TlMnSbI₆ (P312)
functional: PBEsol
bulk modulus: 16 GPa

Nb6TeSe (Pm-3)
functional: PET-OMAD-S (machine-learned potential)
bulk modulus: 168 GPa